First-principles data

Formula  Space group  Functional  Total magnetic moment per atom [Bohr magnetons per atom]
V2W10N13  Pmm2  DFT-r2SCAN  0.01